DFT results

Within RPBE on r²SCAN geometries, In on Zr's site in amorphous ZrB2 (mean over sites) (remark: not checked against measurements; a learned potential made the glass; some hops end in hardly any well; only 2 sites gave a value; sites were chosen for an easy hop of the host's atom) is found to have a barrier to hop into a neighbouring Zr vacancy of 0.40 eV and an activation energy of the vacancy hop relative to Zr's own (barrier difference less binding) of -1.24 eV.